| Formula | System | Functional | Remark | Shortest Ge-S bond distance (Ge coordination number 3) [angstrom] | Largest Ge-S separation within the 3-atom coordination shell of Ge [angstrom] |
|---|---|---|---|---|---|
| monolayer of GeS isostructural with SnS | ε_biaxial = +4%, optimised from a polar initial guess | r²SCAN+rVV10 | not checked against measurements | 2.40 | 2.45 |